{"formula": "clean Cu(111) surface", "case": "reaction Ru(PhEt)(Et-chd) → C16H21Ru* + H* (by C-H scission; Ru(PhEt)(Et-chd) = (1-ethyl-1,4-cyclohexadiene)(ethylbenzene)ruthenium), cell footprint 1.48 nm², gas pressure set to 10 Pa", "xc": "transition-state theory on rev-vdW-DF2//r2SCAN+rVV10", "remark": "this method missed its lab check on sticking probabilities; a lower path may exist; assumes that the H is carried off; with estimated vibrations", "log10 of the net rate per site in s⁻¹, ignoring competing reactions (150 °C)": -4.7, "log10 of the net rate per site in s⁻¹, ignoring competing reactions (250 °C)": -4.0, "log10 of the net rate per site in s⁻¹, ignoring competing reactions (350 °C)": -3.6, "log10 of the net rate per site in s⁻¹, ignoring competing reactions (450 °C)": -3.2}
{"formula": "Si(110), with one H on each top Si atom", "case": "reaction Si-H* + HfCl4 → Si-HfCl3* + HCl, 1.25 nm² cell, gas at 10 Pa", "xc": "transition-state theory on optB88-vdW//r2SCAN+rVV10", "remark": "r2SCAN+rVV10 missed its lab check on sticking probabilities; with estimated vibrations", "log10 of the net rate per site in s⁻¹, ignoring competing reactions (150 °C)": -20.7, "log10 of the net rate per site in s⁻¹, ignoring competing reactions (250 °C)": -16.8, "log10 of the net rate per site in s⁻¹, ignoring competing reactions (350 °C)": -14.1, "log10 of the net rate per site in s⁻¹, ignoring competing reactions (450 °C)": -12.2}
{"formula": "Si0.5Ge0.5(100)-(2×1):H (1 H per dimer atom)", "case": "reaction Si-H* + Ru(EtCp)2 → Si-Ru(EtCp)* + EtCpH (Ru(EtCp)2 = bis(ethylcyclopentadienyl)ruthenium), cell footprint 1.22 nm², gas pressure set to 10 Pa", "xc": "transition-state theory on HSE06-D3(BJ)//r2SCAN+rVV10", "remark": "r2SCAN+rVV10 missed its lab check on sticking probabilities; a lower path may exist; one random arrangement of the alloy; with estimated vibrations", "log10 of the net rate per site in s⁻¹, ignoring competing reactions (150 °C)": -20.4, "log10 of the net rate per site in s⁻¹, ignoring competing reactions (250 °C)": -15.6, "log10 of the net rate per site in s⁻¹, ignoring competing reactions (350 °C)": -12.3, "log10 of the net rate per site in s⁻¹, ignoring competing reactions (450 °C)": -10.0}
{"formula": "H-terminated Ge(100)-(2×1), one H per surface dimer atom", "case": "reaction Ge-H* + MoO2Cl2 → Ge-Cl* + MoHO2Cl, cell footprint 1.28 nm², gas pressure set to 10 Pa", "xc": "transition-state theory on r2SCAN+rVV10", "remark": "this method missed its lab check on sticking probabilities", "log10 of the net rate per site in s⁻¹, ignoring competing reactions (150 °C)": -6.0, "log10 of the net rate per site in s⁻¹, ignoring competing reactions (250 °C)": -4.9, "log10 of the net rate per site in s⁻¹, ignoring competing reactions (350 °C)": -4.2, "log10 of the net rate per site in s⁻¹, ignoring competing reactions (450 °C)": -3.6}
{"formula": "OH-covered wurtzite CoO(0001) (5.7 bridging OH/nm²) as a model for the native oxide on Co", "case": "reaction O-H* + Ru(EtCp)2 → O-Ru(EtCp)* + EtCpH (Ru(EtCp)2 = bis(ethylcyclopentadienyl)ruthenium) at a full inhibitor layer of 3-hexyne (bound by hexyne + H* → C6H11*; 2.8 per nm²), less one molecule per cell,, cell footprint 1.40 nm², gas pressure set to 10 Pa", "xc": "transition-state theory on HSE06-D3(BJ)//r2SCAN+rVV10", "remark": "not checked against measurements; with estimated vibrations", "log10 of the net rate per site in s⁻¹, ignoring competing reactions (150 °C)": -28.2, "log10 of the net rate per site in s⁻¹, ignoring competing reactions (250 °C)": -23.0, "log10 of the net rate per site in s⁻¹, ignoring competing reactions (350 °C)": -19.4}
{"formula": "clean TiN(100) surface", "case": "reaction [C6H6N]* + WOCl4 → Cl* + [C6H6N]WOCl3 at a full inhibitor layer of aniline (bound by aniline → C6H6N* + ½ H2; 4.5 per nm²), cell footprint 1.78 nm², gas pressure set to 10 Pa", "xc": "transition-state theory on optB88-vdW//r2SCAN+rVV10", "remark": "not checked against measurements; from a constrained structure, not a true saddle; in the adsorbed product the ligand only bridges to the surface; other bonds change too; the adsorbed precursor is ionized, so this holds only at about one per cell; the top may be a constrained point on the way into the layer; with estimated vibrations", "log10 of the net rate per site in s⁻¹, ignoring competing reactions (250 °C)": -10.1, "log10 of the net rate per site in s⁻¹, ignoring competing reactions (400 °C)": -8.2, "log10 of the net rate per site in s⁻¹, ignoring competing reactions (550 °C)": -7.0}
{"formula": "amorphous SiO2 with 4.1 OH per nm²", "case": "reaction [C8H17O3P]H* + MoO2Cl2 → [C8H17O3P]MoO2Cl* + HCl at a full inhibitor layer of octylphosphonic acid (bound by OctPO3H2 + OH* → PC8H18O3* + H2O; 4.1 per nm²), 1.45 nm² cell, gas at 10 Pa", "xc": "transition-state theory on optB88-vdW//r2SCAN+rVV10", "remark": "not checked against measurements; a chelated product may be lower; an unconfirmed saddle; one patch of a glass that a learned potential made; the separated products may be too high; the slab has a lower form; with estimated vibrations", "log10 of the net rate per site in s⁻¹, ignoring competing reactions (250 °C)": -5.4, "log10 of the net rate per site in s⁻¹, ignoring competing reactions (400 °C)": -3.9, "log10 of the net rate per site in s⁻¹, ignoring competing reactions (550 °C)": -3.2}
{"formula": "a-MoO3 surface (4.1 OH nm⁻²) representing the native oxide of molybdenum", "case": "reaction O-[C5H5N]* + MoO2Cl2 → O-MoOCl2(O[C5H5N])* at a full inhibitor layer of pyridine (bound by pyridine → C5H4N* + H*; 2.0 per nm²), less one molecule per cell,, cell footprint 1.46 nm², gas pressure set to 10 Pa", "xc": "transition-state theory on rev-vdW-DF2//r2SCAN+rVV10", "remark": "not checked against measurements; a lower path may exist; a structure isn't fully relaxed; from a constrained structure, not a true saddle; its electronic state is in doubt; one patch of a glass that a learned potential made; the product can fall back, so it assumes a further step that takes 1 s; with estimated vibrations", "log10 of the net rate per site in s⁻¹, ignoring competing reactions (250 °C)": -16.8, "log10 of the net rate per site in s⁻¹, ignoring competing reactions (400 °C)": -16.1, "log10 of the net rate per site in s⁻¹, ignoring competing reactions (550 °C)": -15.8}
{"formula": "non-crystalline Ta2O5 with 4.7 surface OH groups per square nanometer", "case": "reaction Ru(cymene)(chd) → Ru(cymene)* + chd (Ru(cymene)(chd) = (1,3-cyclohexadiene)(p-cymene)ruthenium), cell footprint 1.27 nm², gas pressure set to 10 Pa", "xc": "transition-state theory on r2SCAN+rVV10", "remark": "this method missed its lab check on sticking probabilities; a lower path may exist; one patch of a glass that a learned potential made; the slab has a lower form; with estimated vibrations", "log10 of the net rate per site in s⁻¹, ignoring competing reactions (150 °C)": -21.7, "log10 of the net rate per site in s⁻¹, ignoring competing reactions (250 °C)": -16.4, "log10 of the net rate per site in s⁻¹, ignoring competing reactions (350 °C)": -13.8, "log10 of the net rate per site in s⁻¹, ignoring competing reactions (450 °C)": -11.9}
{"formula": "non-crystalline Al2O3 with 7.2 surface OH groups per square nanometer", "case": "reaction C7H5O2* + H* → PhCOOH at a full inhibitor layer of benzoic acid (bound by PhCOOH + OH* → C7H5O2* + H2O; 4.5 per nm²), 1.11 nm² surface unit cell", "xc": "transition-state theory on r2SCAN+rVV10", "remark": "this method missed its lab check on layers' densities and losses; one patch of a glass that a learned potential made; the saddle may be that of another motion; the slab has a lower form", "log10 of the net rate per site in s⁻¹, ignoring competing reactions (150 °C)": -1.1, "log10 of the net rate per site in s⁻¹, ignoring competing reactions (250 °C)": 1.7, "log10 of the net rate per site in s⁻¹, ignoring competing reactions (350 °C)": 3.6, "log10 of the net rate per site in s⁻¹, ignoring competing reactions (450 °C)": 4.9}
{"formula": "disordered RuO2 layer on Ru(0001), with 3.8 OH per nm² (a model of ruthenium's native oxide)", "case": "reaction Hf(NMe2)4 → C8H23HfN4* + H* (by C-H scission; Hf(NMe2)4 = tetrakis(dimethylamido)hafnium) at a full inhibitor layer of bis(dimethylamino)dimethylsilane (bound by SiMe2(NMe2)2 + H* → SiC4H12N* + C2H7N; 1.9 per nm²), 1.57 nm² cell, gas at 10 Pa", "xc": "transition-state theory on r2SCAN+rVV10", "remark": "not checked against measurements; one patch of a glass that a learned potential made; with estimated vibrations", "log10 of the net rate per site in s⁻¹, ignoring competing reactions (150 °C)": -3.9, "log10 of the net rate per site in s⁻¹, ignoring competing reactions (250 °C)": -4.2, "log10 of the net rate per site in s⁻¹, ignoring competing reactions (350 °C)": -4.4}
{"formula": "GaN(0001) slab in which three of every four top gallium atoms carry OH and the fourth carries H2O", "case": "reaction O-H* + MoO2Cl2 → O-MoO2Cl* + HCl, cell footprint 1.05 nm², gas pressure set to 10 Pa", "xc": "transition-state theory on HSE06-D3(BJ)//r2SCAN+rVV10", "remark": "r2SCAN+rVV10 missed its lab check on sticking probabilities; a lower path may exist; includes a rearrangement of the surface; other bonds change too; the polar slab has an unscreened field; the slab has a lower form", "log10 of the net rate per site in s⁻¹, ignoring competing reactions (150 °C)": 1.0, "log10 of the net rate per site in s⁻¹, ignoring competing reactions (250 °C)": 2.8, "log10 of the net rate per site in s⁻¹, ignoring competing reactions (350 °C)": 2.1, "log10 of the net rate per site in s⁻¹, ignoring competing reactions (450 °C)": 1.4}